Compound & Symmetry & System & Method & Result \\
\hline
lead-tin yellow type I (Pb$_{2}$SnO$_{4}$) & P4$_{2}$/mbc & - & r2SCANh & computed band gap 3.36 eV \\
Pd3Pb3Bi4 & Immm & no spin & r2SCAN+rVV10 & computed band gap 0.00 eV \\
Cr$_{8}$PaTiSn$_{7}$As$_{7}$O$_{48}$ & C2 & - & r2SCAN+U & volume 10.6 Å³ per atom \\
MgGa$_{2}$O$_{4}$ & P2/c & - & HSE06 & magnetic moment 0.00 μB per atom \\
LiCu$_{3}$Rh$_{6}$O$_{12}$ & P$\bar{3}$1m & - & r2SCAN & mean surface energy of the equilibrium shape 0.54 J/m²; share of the equilibrium shape on its main form of face 69 %; flatness of the equilibrium shape 4.69; elongation of the equilibrium shape 1; sphericity of the equilibrium shape 0.63; formation energy of a 5 nm particle -0.830 eV per atom \\
Rh$_{5}$CuIn$_{6}$ & P$\bar{3}$m1 & (11$\bar{2}$0) surface & RPBE & adsorption energy of H by RPBE -0.19 eV \\
Zn$_{3}$CoSe$_{4}$ & Pmc2$_{1}$ & (110) surface & r2SCAN & surface energy 0.46 J/m² \\
Y2Pd6B & Fm-3m & - & r2SCAN & density 9.43 g/cm³; energy above competing phases 5 meV/atom; cohesive energy 5.18 eV/atom; states at Fermi level 1.07 per eV per atom \\